compound; system; method; remark; ⁴⁷Ti Fermi contact term a_iso [MHz]; axial component of the ⁴⁷Ti hyperfine tensor, (A∥ − a_iso)/2 [MHz]
rutile titanium dioxide; Rh replacing Ti, charge 0, spin 1/2, about C2h symmetry, nucleus: Ti with 6 O at 1.92 to 1.99 Å, 3.58 Å from the atom with the most spin, mean of 4 alike; r2SCAN on HSE06 geometries; "hardly checked against measurements for such a metal; in a test radical the isotropic part was over 25% off the all-electron value"; 0.93; -0.07